the Σ29 (730)[001] symmetric tilt grain boundary in bcc Mo by r2SCAN → shortest Mo–Mo interatomic distance 2.52 Å